{"formula": "Nb2Se(100) (C2/m)/RbSmS2(10-14) (R-3m), fit 2", "xc": "r²SCAN+rVV10", "shortest nearest-neighbour distance across the interface [angstrom]": 2.59, "interfacial dipole shift [eV]": 1.52}
{"formula": "platinum(100) (Fm-3m)/CaGa4O7(110) (C2/c), fit 2", "xc": "r²SCAN+rVV10", "shortest nearest-neighbour distance across the interface [angstrom]": 2.02, "interfacial dipole shift [eV]": 0.863}
{"formula": "Fm-3m Ag(111) on Fm-3m Cs2ZrCl6(111)", "xc": "r²SCAN+rVV10", "shortest nearest-neighbour distance across the interface [angstrom]": 3.20, "interfacial dipole shift [eV]": 0.892}
{"formula": "aluminum(100) (Fm-3m)/MgBe2N2(10-11) (P-3m1)", "xc": "r²SCAN+rVV10", "shortest nearest-neighbour distance across the interface [angstrom]": 2.05, "interfacial dipole shift [eV]": 1.75}
{"formula": "rubidium telluride (110) (Fm-3m)/silicon(100) (Fd-3m), fit 4", "xc": "r²SCAN+rVV10", "shortest nearest-neighbour distance across the interface [angstrom]": 2.57, "interfacial dipole shift [eV]": -2.38}
{"formula": "molybdenum(100) (Im-3m)/lithium hydride (100) (Fm-3m)", "xc": "r²SCAN+rVV10", "shortest nearest-neighbour distance across the interface [angstrom]": 1.94, "interfacial dipole shift [eV]": 2.36}
{"formula": "I4/mmm NbGa3(112) on Pnma LaRhO3(110)", "xc": "r²SCAN+rVV10", "shortest nearest-neighbour distance across the interface [angstrom]": 1.91, "interfacial dipole shift [eV]": 1.38}
{"formula": "I4/mmm NbGa3(101) on R-3m B(11-20)", "xc": "r²SCAN+rVV10", "shortest nearest-neighbour distance across the interface [angstrom]": 2.13, "interfacial dipole shift [eV]": 0.715}
{"formula": "nickel ditelluride (0001) (P-3m1)/GST124(0001) (R-3m)", "xc": "r²SCAN+rVV10", "shortest nearest-neighbour distance across the interface [angstrom]": 3.64, "interfacial dipole shift [eV]": 0.168}
{"formula": "lanthanum(0001) (P6_3/mmc)/nickel titanate (0001) (R-3)", "xc": "r²SCAN+rVV10", "shortest nearest-neighbour distance across the interface [angstrom]": 2.29}
{"formula": "silver(100) (Fm-3m)/potassium hexafluorosilicate (111) (Fm-3m), fit 2", "xc": "r²SCAN+rVV10", "shortest nearest-neighbour distance across the interface [angstrom]": 3.00, "interfacial dipole shift [eV]": 0.931}
{"formula": "titanium(0001) (P6_3/mmc)/cuprous oxide (111) (Pn-3m)", "xc": "r²SCAN+rVV10", "shortest nearest-neighbour distance across the interface [angstrom]": 1.91, "interfacial dipole shift [eV]": 0.124}
{"formula": "niobium nitride (100) (Fm-3m)/chromium disilicide (10-10) (P6_222)", "xc": "r²SCAN+rVV10", "shortest nearest-neighbour distance across the interface [angstrom]": 2.03}
{"formula": "P4/nmm ZrS(001) on R-3m RbSmSe2(11-20)", "xc": "r²SCAN+rVV10", "shortest nearest-neighbour distance across the interface [angstrom]": 2.88, "interfacial dipole shift [eV]": 0.327}
{"formula": "diiron boride (101) (I4/mcm)/magnesium silicon nitride (100) (Pna2_1)", "xc": "r²SCAN+rVV10", "shortest nearest-neighbour distance across the interface [angstrom]": 1.96, "interfacial dipole shift [eV]": 0.466}
{"formula": "titanium trialuminide (001) (I4/mmm)/zinc selenide (110) (F-43m)", "xc": "r²SCAN+rVV10", "shortest nearest-neighbour distance across the interface [angstrom]": 2.64, "interfacial dipole shift [eV]": -0.110}
{"formula": "ytterbium(110) (Fm-3m)/gadolinium scandate (100) (Pnma)", "xc": "r²SCAN+rVV10", "shortest nearest-neighbour distance across the interface [angstrom]": 2.15, "interfacial dipole shift [eV]": 0.144}
{"formula": "dinickel germanide (001) (Pnma)/tribarium silicate (112) (I4/mcm)", "xc": "r²SCAN+rVV10", "shortest nearest-neighbour distance across the interface [angstrom]": 1.89, "interfacial dipole shift [eV]": 2.74}
{"formula": "Ga2AsP(112) (P-4m2) [zincblende (110)]/indium phosphate (001) (Cmcm)", "xc": "r²SCAN+rVV10", "shortest nearest-neighbour distance across the interface [angstrom]": 1.64, "interfacial dipole shift [eV]": 0.394}
{"formula": "Fddd TiSi2(001) on F-43m CdS(110)", "xc": "r²SCAN+rVV10", "shortest nearest-neighbour distance across the interface [angstrom]": 2.30, "interfacial dipole shift [eV]": -1.10}
{"formula": "Fm-3m CeO2(111) on Cm B4C(010)", "xc": "r²SCAN+rVV10", "shortest nearest-neighbour distance across the interface [angstrom]": 1.39, "interfacial dipole shift [eV]": -0.442}
{"formula": "Fm-3m TiN(100) on F-43m GaP(110)", "xc": "r²SCAN+rVV10", "shortest nearest-neighbour distance across the interface [angstrom]": 2.63, "interfacial dipole shift [eV]": -1.65}
{"formula": "V2B3(010) (Cmcm)/nickel(II) sulfide (10-11) (R3m), fit 3", "xc": "r²SCAN+rVV10", "shortest nearest-neighbour distance across the interface [angstrom]": 2.00}
{"formula": "magnesium(0001) (P6_3/mmc)/Ca4Bi2O(001) (I4/mmm)", "xc": "r²SCAN+rVV10", "shortest nearest-neighbour distance across the interface [angstrom]": 3.07, "interfacial dipole shift [eV]": 0.852}